We ran r2SCAN meta-GGA on Cd4GeMg4Se16Zn7 [No. 5] and found that its volume is 25.5 Å³ per atom.

When Hf7O16Sn [No. 3] is calculated with r2SCAN meta-GGA, the bulk modulus is 191 GPa.